Sb3AsN4O4 (P1, No. 1); r2SCAN+D4 (remark: doubtful: it includes the strain energy of another functional's geometry); energy of mixing from SbNO and AsNO in the Cc structure -0.912 meV/atom